Calculations on the reaction Ru(dmbd)(CO)3* → Ru(CO)3* + dmbd* on Ru(10-15) precovered with 5.9 CO per nm² (1.69 nm² cell, dmbd: 2,3-dimethylbutadiene) with RPBE//rev-vdW-DF2 (remark: no saddle was found on the path) yield a ΔE_max of the proposed path vs. adsorbed reactant of 0.79 eV.
Calculations on the reaction Ir(C2H4)2(Cp)* → Ir(C2H4)(Cp)* + C2H4* on Ir(111) precovered with 1.2 (Cp) per nm² (in-plane cell area 1.61 nm²) with optB88-vdW//rev-vdW-DF2 (remark: the same calculation in rev-vdW-DF2 missed its lab check on clean surfaces' barriers; no saddle was found on the path) yield a ΔE_max of the proposed path vs. adsorbed reactant of 1.58 eV and an E_a,app along the proposed path (gas-phase reactant as reference) of 0.54 eV.
With r²SCAN+rVV10//rev-vdW-DF2, we obtain for the reaction SiH2I2* → SiH2I* + I* on Si-terminated C54-TiSi2(111) precovered with 3.9 (Cp) per nm² (in-plane cell area 1.82 nm²) (remark: the same calculation in rev-vdW-DF2 missed its lab check on clean surfaces' barriers; an adsorbed state may be short-lived; it may split as it lands; the layer has a lower arrangement that the search missed; the barrier may be far too high, as the top wasn't joined to the reactant; no saddle, as the path falls straight to the products) a ΔE_max of the proposed path vs. adsorbed reactant of 0.84 eV.
Calculations on the reaction MoO2Br2* → MoOBr2* + O* on Mo/Si-terminated tetragonal MoSi2(110) with r²SCAN+rVV10//rev-vdW-DF2 (remark: the same calculation in rev-vdW-DF2 missed its lab check; it probably has a faster way to split; no saddle, as the path falls straight to the products) yield a ΔE_max of the proposed path vs. adsorbed reactant of 0.07 eV and an E_a,app along the proposed path (gas-phase reactant as reference) of -4.14 eV.